Relaxed structures from a DFT study of Cd on In's site at the P core of the 90° Shockley partial in InP (F-43m)

They can include metastable forms and reference structures, such as a clean host or a free molecule. Learned potentials proposed many of the starting structures, and made any amorphous part.

The defect in the dipole's cell (CdIn287P288, charge +1, net moment 2 μB), relaxed in r2SCAN:
576
Lattice="20.4103 -20.5032 0.021 22.9027 20.5032 -0.0398 0 0 16.707" pbc="T T T"
P 11.42 -10.672 0.015
P 21.136 -7.262 0.003
P 28.308 -7.257 0.004
In 8.95 -6.398 0.01
In 23.546 -6.397 0.002
In 30.709 -6.41 0.027
P 30.793 -3.856 0.02
P 37.691 -3.927 -0.003
P 8.858 -3.834 0.008
P 23.687 -3.838 -0.002
In 18.925 -2.986 0
In 26.096 -2.956 -0.005
P 3.573 -0.444 0.019
P 19.319 -0.447 0.001
In 8.174 0.441 0.038
P 36.884 2.941 -0.008
P 22.065 2.986 -0.007
P 15.009 3.109 -0.01
In 17.39 3.91 0
In 24.491 3.857 -0.009
P 17.444 6.449 0.008
P 24.599 6.415 -0.006
P 31.885 6.36 0.028
In 34.307 7.243 -0.012
In 19.84 7.286 -0.003
In 27.025 7.252 0
P 12.652 9.81 -0.01
P 19.844 9.835 0.004
P 27.053 9.818 -0.01
In 15.047 10.649 0.037
In 22.24 10.693 -0.011
In 29.473 10.667 0.002
P 29.439 13.236 -0.022
P 22.184 13.251 -0.018
In 17.391 14.034 -0.006
In 24.588 14.098 -0.027
In 31.897 3.773 0.133
P 15.003 13.191 0.096
In 14.552 0.601 0.2
In 33.194 -3.03 0.296
P 33.925 -0.585 0.915
In 12.047 0.638 1.429
P 36.017 -0.636 1.705
P 12.745 -3.716 1.944
In 12.67 -6.309 2.034
P 30.074 -0.526 2.016
In 25.379 0.439 1.995
In 40.855 0.447 2.028
P 11.438 3.067 2.006
In 6.754 3.904 2.028
In 13.803 3.973 2.045
In 9.066 7.307 2.036
In 23.226 17.51 2.04
P 22.865 20.06 2.025
P 17.632 -17.507 2.079
In 20.036 -16.648 2.084
P 19.917 -14.095 2.086
P 27.092 -14.059 2.073
In 15.035 -13.26 2.092
In 22.317 -13.238 2.085
P 15.042 -10.679 2.089
P 22.286 -10.684 2.086
P 29.452 -10.664 2.081
In 31.863 -9.878 2.092
In 10.216 -9.783 2.11
In 17.466 -9.822 2.092
In 24.684 -9.82 2.088
P 17.517 -7.254 2.098
P 24.717 -7.27 2.088
P 31.845 -7.348 2.099
P 10.233 -7.191 2.096
In 19.945 -6.404 2.093
In 27.116 -6.419 2.087
P 27.213 -3.872 2.077
P 5.218 -3.832 2.095
P 20.092 -3.843 2.098
In 36.501 -3.139 2.1
In 7.639 -2.96 2.128
In 22.52 -2.969 2.083
In 29.602 -3.019 2.092
In 15.278 -2.942 2.064
P 15.852 -0.443 2.144
P 22.925 -0.428 2.06
In 4.759 0.435 2.109
In 18.244 0.43 2.125
P 4.401 2.979 2.066
P 18.5 2.982 2.09
P 25.711 2.987 2.064
In 35.521 3.735 2.073
In 28.179 3.808 2.073
In 20.902 3.853 2.088
P 35.524 6.335 2.061
P 21.004 6.409 2.088
P 28.247 6.382 2.08
P 13.848 6.496 2.084
In 30.685 7.224 2.126
In 16.258 7.281 2.096
In 23.409 7.274 2.084
P 16.25 9.82 2.117
P 23.436 9.835 2.08
P 30.706 9.812 2.09
In 18.642 10.671 2.094
In 25.848 10.685 2.078
P 18.587 13.221 2.093
P 25.809 13.25 2.066
In 20.972 14.09 2.072
In 28.223 14.105 2.069
P 20.841 16.646 2.052
In 34.22 -6.502 2.229
P 7.222 -0.409 2.219
P 33.073 2.883 2.226
P 34.146 -3.973 2.429
Cd 32.363 0.433 2.709
P 12.183 -0.4 3.85
P 39.562 -0.432 4.042
In 28.843 0.405 4.014
In 37.053 0.422 3.952
In 11.602 -2.907 4.093
P 26.434 -0.439 4.135
In 1.135 0.435 4.141
P 14.911 2.986 4.123
P 36.852 2.972 4.132
P 7.92 3.126 4.144
In 39.283 3.834 4.12
In 10.307 3.978 4.099
P 10.266 6.504 4.124
P 24.44 16.643 4.134
In 19.634 17.534 4.125
P 21.235 -17.519 4.172
In 23.623 -16.649 4.173
P 16.28 -14.105 4.173
P 23.509 -14.101 4.175
In 18.696 -13.249 4.173
In 25.898 -13.239 4.172
P 11.423 -10.685 4.19
P 18.678 -10.687 4.175
P 25.857 -10.694 4.175
In 28.25 -9.855 4.172
In 13.833 -9.777 4.169
In 21.09 -9.83 4.175
P 21.138 -7.272 4.176
P 28.248 -7.322 4.178
P 13.861 -7.186 4.151
In 30.661 -6.571 4.191
In 16.313 -6.373 4.184
In 23.544 -6.403 4.174
In 9.024 -6.281 4.186
P 30.625 -4.059 4.168
P 37.704 -3.898 4.2
P 16.427 -3.806 4.194
P 23.679 -3.848 4.17
P 9.052 -3.666 4.184
In 3.937 -3.006 4.173
In 18.898 -2.97 4.183
In 26.087 -2.981 4.162
P 3.549 -0.458 4.157
P 19.338 -0.436 4.241
In 14.643 0.428 4.202
In 21.778 0.435 4.18
P 29.373 2.933 4.178
P 22.085 2.985 4.168
In 17.316 3.839 4.168
In 24.511 3.849 4.155
P 31.882 6.345 4.239
P 17.407 6.395 4.184
P 24.616 6.414 4.164
In 34.309 7.225 4.153
In 12.666 7.314 4.172
In 19.808 7.252 4.175
In 27.04 7.266 4.163
P 12.646 9.844 4.178
P 19.829 9.807 4.177
P 27.078 9.839 4.161
In 15.056 10.633 4.212
In 22.225 10.675 4.169
In 29.5 10.711 4.169
P 22.174 13.233 4.16
P 29.503 13.298 4.151
In 17.394 14.054 4.187
In 24.575 14.085 4.152
In 8.264 0.619 4.319
In 31.883 3.751 4.29
P 15.026 13.166 4.263
In 32.897 -3.076 4.515
P 32.212 -0.622 5.173
In 10.964 0.634 5.797
P 30.132 -0.64 5.972
P 36.114 -0.495 6.122
In 40.814 0.433 6.13
In 29.568 -3.128 6.248
In 4.658 0.44 6.25
In 25.347 0.455 6.248
P 4.398 2.989 6.241
P 11.432 3.091 6.192
In 28.144 3.837 6.233
In 13.852 3.886 6.234
P 13.838 6.432 6.245
P 35.558 6.396 6.245
In 9.069 7.302 6.222
In 25.847 10.673 6.248
P 25.804 13.237 6.237
In 20.971 14.096 6.244
In 28.217 14.088 6.234
P 20.834 16.654 6.217
In 23.22 17.519 6.217
P 22.855 20.07 6.179
P 17.607 -17.516 6.252
In 20.019 -16.66 6.258
P 19.906 -14.103 6.265
P 27.092 -14.059 6.27
In 15.068 -13.229 6.261
In 22.309 -13.247 6.266
P 15.053 -10.658 6.254
P 22.278 -10.692 6.267
P 29.453 -10.665 6.262
In 31.858 -9.858 6.291
In 10.216 -9.788 6.276
In 17.478 -9.819 6.261
In 24.676 -9.828 6.263
P 17.528 -7.257 6.258
P 24.704 -7.279 6.267
P 31.846 -7.326 6.301
P 10.23 -7.195 6.274
In 19.953 -6.406 6.264
In 27.105 -6.446 6.268
In 12.667 -6.316 6.259
P 5.207 -3.852 6.253
P 27.174 -3.899 6.267
P 20.099 -3.849 6.261
P 12.734 -3.72 6.259
In 7.625 -2.975 6.251
In 22.526 -2.977 6.261
In 36.499 -3.039 6.268
In 15.243 -2.92 6.299
P 7.059 -0.454 6.295
P 22.93 -0.438 6.271
In 18.095 0.436 6.306
P 18.479 2.977 6.258
P 25.691 2.999 6.255
In 20.893 3.84 6.251
In 35.637 3.829 6.266
In 6.76 3.905 6.262
P 21 6.4 6.259
P 28.234 6.403 6.26
In 16.239 7.261 6.274
In 23.408 7.263 6.25
In 30.667 7.251 6.298
P 16.243 9.805 6.299
P 23.435 9.824 6.254
P 30.7 9.83 6.266
In 18.639 10.654 6.265
P 18.594 13.203 6.264
In 34.24 -6.518 6.369
P 15.615 -0.375 6.406
P 33.223 2.931 6.422
P 34.187 -3.983 6.484
In 33.817 0.44 6.83
P 10.534 -0.47 8.063
In 29.121 0.421 8.191
In 37.357 0.401 8.151
P 21.233 -17.521 8.345
In 25.898 -13.199 8.349
In 13.84 -9.807 8.349
In 28.279 -9.806 8.349
P 13.889 -7.229 8.328
P 37.692 -3.924 8.346
P 16.474 -3.842 8.347
In 3.964 -2.993 8.347
In 11.279 -2.951 8.261
In 26.096 -2.957 8.349
P 39.752 -0.453 8.267
P 26.623 -0.431 8.269
In 1.127 0.429 8.326
In 21.74 0.439 8.337
P 36.883 2.934 8.338
P 7.943 2.998 8.323
P 22.065 2.986 8.346
P 29.39 2.966 8.312
P 15.009 3.109 8.344
In 39.292 3.849 8.316
In 10.288 3.947 8.296
In 24.491 3.858 8.34
P 24.598 6.415 8.347
P 10.259 6.476 8.306
In 34.307 7.234 8.337
In 12.666 7.276 8.332
In 19.839 7.286 8.35
In 27.023 7.252 8.349
P 12.652 9.809 8.342
P 27.052 9.817 8.344
In 22.24 10.693 8.341
P 29.439 13.235 8.332
P 22.184 13.251 8.333
In 17.393 14.034 8.347
In 24.588 14.098 8.326
P 24.459 16.658 8.305
In 19.637 17.495 8.314
In 23.622 -16.652 8.351
P 16.281 -14.093 8.355
P 23.519 -14.097 8.352
In 18.698 -13.239 8.355
P 11.418 -10.68 8.37
P 18.675 -10.678 8.355
P 25.879 -10.654 8.352
In 21.088 -9.822 8.355
P 21.136 -7.263 8.358
P 28.305 -7.257 8.357
In 8.95 -6.398 8.364
In 16.331 -6.401 8.35
In 23.546 -6.397 8.356
In 30.707 -6.42 8.38
P 30.783 -3.86 8.367
P 8.857 -3.834 8.361
P 23.687 -3.838 8.355
In 18.924 -2.987 8.354
P 3.574 -0.443 8.372
P 19.319 -0.447 8.356
In 8.174 0.442 8.39
In 17.39 3.91 8.353
P 17.444 6.449 8.36
P 31.883 6.351 8.386
P 19.843 9.835 8.356
In 15.049 10.641 8.389
In 29.472 10.667 8.355
P 15.008 13.183 8.445
In 31.871 3.766 8.452
In 33.191 -3.08 8.64
In 14.551 0.601 8.552
P 33.945 -0.613 9.269
In 12.046 0.636 9.782
P 36.022 -0.63 10.093
P 12.744 -3.718 10.297
In 25.375 0.444 10.349
P 17.635 -17.507 10.432
In 20.04 -16.647 10.436
P 19.918 -14.094 10.439
P 27.092 -14.06 10.426
In 15.027 -13.274 10.445
In 22.319 -13.236 10.438
P 15.036 -10.69 10.442
P 22.289 -10.682 10.439
P 29.452 -10.664 10.435
In 31.864 -9.882 10.445
In 17.462 -9.828 10.446
In 24.686 -9.816 10.441
P 24.723 -7.264 10.441
P 10.232 -7.194 10.449
In 19.943 -6.406 10.447
In 27.122 -6.412 10.441
In 12.669 -6.311 10.388
P 27.226 -3.858 10.433
P 5.218 -3.831 10.447
In 22.52 -2.969 10.439
In 15.276 -2.943 10.417
P 30.045 -0.495 10.367
P 22.925 -0.428 10.416
In 40.863 0.448 10.374
P 4.402 2.979 10.419
P 18.499 2.983 10.443
P 25.705 2.99 10.418
P 11.438 3.066 10.36
In 35.542 3.708 10.426
In 28.169 3.813 10.425
In 6.755 3.904 10.382
In 20.901 3.853 10.441
In 13.803 3.972 10.398
P 35.509 6.31 10.416
P 21.003 6.409 10.441
P 28.242 6.383 10.433
P 13.848 6.495 10.438
In 9.066 7.307 10.389
In 16.258 7.279 10.45
In 23.407 7.275 10.437
P 23.435 9.835 10.433
P 30.705 9.81 10.444
In 18.642 10.67 10.447
In 25.847 10.685 10.431
P 18.588 13.22 10.445
P 25.809 13.25 10.419
In 20.974 14.088 10.425
In 28.223 14.106 10.422
P 20.843 16.644 10.403
In 23.228 17.509 10.393
P 22.87 20.059 10.376
In 10.215 -9.787 10.463
P 31.847 -7.351 10.451
P 17.515 -7.259 10.452
P 20.091 -3.845 10.453
In 36.516 -3.143 10.456
In 7.639 -2.96 10.481
In 29.627 -3.034 10.453
P 15.85 -0.443 10.497
In 4.76 0.435 10.461
In 18.242 0.43 10.478
In 30.678 7.223 10.48
P 16.25 9.818 10.472
In 34.229 -6.527 10.58
P 7.224 -0.409 10.572
P 33.032 2.88 10.599
P 34.165 -3.993 10.768
In 32.354 0.408 11.016
P 12.18 -0.4 12.202
In 37.097 0.426 12.333
In 11.602 -2.908 12.445
P 39.587 -0.435 12.395
In 28.83 0.421 12.407
P 21.237 -17.518 12.525
In 23.625 -16.648 12.527
P 16.28 -14.104 12.527
P 23.511 -14.1 12.528
In 18.697 -13.247 12.527
In 25.899 -13.237 12.525
P 11.421 -10.691 12.543
P 18.679 -10.686 12.528
P 25.858 -10.692 12.529
In 28.252 -9.853 12.526
In 13.832 -9.78 12.522
In 21.091 -9.829 12.529
P 21.14 -7.271 12.53
P 28.25 -7.318 12.532
P 13.86 -7.19 12.504
In 30.664 -6.579 12.546
In 16.311 -6.374 12.537
In 23.547 -6.401 12.528
In 9.023 -6.281 12.539
P 30.641 -4.061 12.528
P 16.425 -3.807 12.547
P 23.685 -3.846 12.524
P 9.051 -3.667 12.537
In 3.938 -3.006 12.527
In 18.896 -2.971 12.536
In 26.094 -2.982 12.522
P 3.552 -0.457 12.51
P 26.434 -0.436 12.489
In 1.14 0.436 12.492
In 21.774 0.437 12.533
P 29.358 2.943 12.539
P 14.911 2.985 12.476
P 22.083 2.986 12.522
P 36.858 2.969 12.494
P 7.92 3.127 12.498
In 17.315 3.839 12.522
In 39.292 3.837 12.474
In 24.508 3.852 12.512
In 10.307 3.978 12.452
P 17.407 6.395 12.538
P 24.614 6.416 12.518
P 10.266 6.504 12.477
In 34.309 7.22 12.513
In 12.667 7.313 12.526
In 19.808 7.252 12.528
In 27.038 7.266 12.52
P 12.647 9.843 12.532
P 19.829 9.807 12.531
P 27.077 9.839 12.515
In 22.225 10.675 12.523
In 29.498 10.713 12.522
P 22.175 13.233 12.513
P 29.502 13.299 12.504
In 17.398 14.05 12.541
In 24.576 14.085 12.505
P 24.44 16.643 12.487
In 19.641 17.528 12.481
P 37.709 -3.901 12.557
P 19.334 -0.436 12.594
In 14.639 0.427 12.555
P 31.879 6.343 12.592
In 15.058 10.629 12.568
P 15.03 13.163 12.622
In 8.263 0.62 12.672
In 31.858 3.759 12.691
In 32.928 -3.115 12.853
P 32.254 -0.629 13.493
In 10.963 0.633 14.153
P 30.175 -0.625 14.32
P 36.134 -0.498 14.47
In 40.828 0.436 14.488
P 11.431 3.091 14.546
P 22.864 20.07 14.532
P 17.61 -17.515 14.607
In 20.022 -16.658 14.612
P 19.908 -14.101 14.618
P 27.092 -14.058 14.623
In 15.069 -13.228 14.618
In 22.311 -13.245 14.619
P 15.053 -10.657 14.608
P 22.281 -10.689 14.62
P 29.454 -10.664 14.615
In 31.859 -9.858 14.645
In 10.216 -9.787 14.629
In 17.479 -9.818 14.615
In 24.679 -9.825 14.617
P 17.528 -7.256 14.611
P 24.71 -7.274 14.62
P 10.23 -7.194 14.626
In 19.953 -6.405 14.617
In 27.112 -6.438 14.624
In 12.667 -6.316 14.612
P 5.208 -3.852 14.607
P 27.193 -3.889 14.621
P 20.098 -3.849 14.613
P 12.733 -3.72 14.612
In 29.592 -3.119 14.609
In 7.626 -2.974 14.605
In 22.525 -2.977 14.614
In 36.503 -3.041 14.627
P 7.06 -0.453 14.648
P 22.926 -0.437 14.621
In 4.658 0.441 14.604
In 25.342 0.457 14.606
P 4.398 2.989 14.595
P 18.478 2.977 14.612
P 25.688 3 14.61
In 20.892 3.841 14.606
In 28.14 3.838 14.611
In 35.637 3.831 14.629
In 6.759 3.905 14.616
In 13.851 3.886 14.588
P 13.837 6.431 14.6
P 21 6.401 14.614
P 28.234 6.404 14.615
P 35.559 6.397 14.602
In 9.069 7.303 14.576
In 16.239 7.262 14.629
In 23.407 7.263 14.606
P 23.434 9.825 14.608
P 30.699 9.832 14.616
In 18.639 10.653 14.62
In 25.847 10.673 14.603
P 18.595 13.201 14.619
P 25.804 13.238 14.591
In 20.972 14.094 14.599
In 28.217 14.089 14.588
P 20.836 16.653 14.574
In 23.222 17.517 14.572
P 31.848 -7.326 14.657
In 34.239 -6.513 14.725
In 15.242 -2.92 14.653
In 18.093 0.436 14.66
In 30.665 7.255 14.656
P 16.242 9.805 14.656
P 34.188 -3.978 14.85
P 15.613 -0.375 14.759
P 33.223 2.929 14.782
In 33.852 0.447 15.207
P 10.533 -0.471 16.419
In 37.37 0.407 16.504
In 11.279 -2.951 16.615
P 39.761 -0.451 16.618
P 26.623 -0.432 16.615
In 29.131 0.415 16.598
In 10.287 3.948 16.649
P 21.232 -17.521 16.7
In 23.621 -16.652 16.705
P 16.285 -14.09 16.709
P 23.519 -14.097 16.706
In 18.701 -13.237 16.708
In 25.899 -13.198 16.702
P 18.677 -10.676 16.709
P 25.88 -10.654 16.705
In 13.842 -9.803 16.703
In 21.09 -9.821 16.708
In 28.28 -9.804 16.702
P 13.89 -7.225 16.681
In 16.333 -6.399 16.703
P 16.474 -3.84 16.699
In 3.964 -2.993 16.701
In 1.127 0.429 16.684
In 21.739 0.439 16.69
P 7.943 2.998 16.677
P 29.407 2.964 16.669
In 39.289 3.852 16.669
P 10.259 6.477 16.659
In 12.666 7.277 16.686
P 24.459 16.659 16.66
In 19.635 17.496 16.669
